Simulation summary

binary-encounter-Bethe (BEB) theory on G0W0 levels//ωB97X-D3(BJ) gives gaseous MnCp2 (name: bis(cyclopentadienyl)manganese) (remark: not checked against measurements; a ground state's spin is unsure) a Maxwellian electron-impact ionization rate coefficient at T_e = 2 eV of 1.7e-15 m³/s, a Maxwellian electron-impact ionization rate coefficient at T_e = 3 eV of 9.7e-15 m³/s, a Maxwellian electron-impact ionization rate coefficient at T_e = 5 eV of 4.9e-14 m³/s and a Maxwellian electron-impact ionization rate coefficient at T_e = 10 eV of 2.2e-13 m³/s.